[harmonic transition-state theory on optB88-vdW//rev-vdW-DF2] the reaction CH3CH(CH3)OH* → CH3CH(CH2)OH* + H* on Ru(0001) precovered with 1.3 PhEt per nm², 1.59 nm² cell, PhEt: ethylbenzene (remark: the same calculation in rev-vdW-DF2 missed its lab check on clean surfaces' barriers; may be too fast, as any rise to the separated fragments isn't counted): log10(k1/s⁻¹), forward step, T = 200 °C = 4.7, log10(k1/s⁻¹), forward step, T = 300 °C = 6.1, log10(k1/s⁻¹), forward step, T = 400 °C = 7.0
[harmonic transition-state theory on optB88-vdW//rev-vdW-DF2] the reaction Ir(MeCp)(chd)* → Ir(cyclo[C(CH2)CHCHCHCH])(chd)* + H* on Ir(211) precovered with 1.6 (MeCp) per nm², 1.82 nm² cell, chd: 1,3-cyclohexadiene (remark: the same calculation in rev-vdW-DF2 missed its lab check on clean surfaces' barriers; an adsorbate's ring lies on the surface, and has nearly left its metal; may be too fast, as any rise to the separated fragments isn't counted): log10(k1/s⁻¹), forward step, T = 200 °C = 6.5, log10(k1/s⁻¹), forward step, T = 300 °C = 7.9, log10(k1/s⁻¹), forward step, T = 400 °C = 8.8
[harmonic transition-state theory on r2SCAN+rVV10//rev-vdW-DF2] H abstraction from adsorbed Mo(acac)3, giving Mo(CH3C(O)CC(CH3)O)(acac)2* and H*, on molybdenum(110) bearing an H precoverage of 9.1 nm⁻², 1.75 nm² cell, acac: acetylacetonate (remark: the same calculation in rev-vdW-DF2 missed its lab check on clean surfaces' barriers; may be too fast, as any rise to the separated fragments isn't counted): log10(k1/s⁻¹), forward step, T = 200 °C = 8.0, log10(k1/s⁻¹), forward step, T = 300 °C = 8.9, log10(k1/s⁻¹), forward step, T = 400 °C = 9.6, decadic logarithm of the reactive sticking coefficient at 300 °C in the absence of blocking by the layer = 0.0
[harmonic transition-state theory on rev-vdW-DF2] decomposition of surface-bound CH3CH2I to surface-bound C2H5 and I on Rh(111) with 6.0 coadsorbed Cl atoms per nm², slab cell with a surface area of 1.01 nm² (remark: this method missed its lab check on clean surfaces' barriers): log10(k1/s⁻¹), forward step, T = 200 °C = 3.3, log10(k1/s⁻¹), forward step, T = 300 °C = 4.9, log10(k1/s⁻¹), forward step, T = 400 °C = 6.0, common logarithm of the rate constant of the back reaction in s⁻¹ per site, at 300 °C and unit coverages = -1.2
[harmonic transition-state theory on r2SCAN+rVV10//rev-vdW-DF2] AlClI2* → AlI2* + Cl* on the Al-terminated NiAl(100) surface (remark: the same calculation in rev-vdW-DF2 missed its lab check on barriers): log10(k1/s⁻¹), forward step, T = 200 °C = 7.7, log10(k1/s⁻¹), forward step, T = 300 °C = 8.6, log10(k1/s⁻¹), forward step, T = 400 °C = 9.3, log10 of the reactive uptake coefficient per gas-surface collision at T = 300 °C = 0.0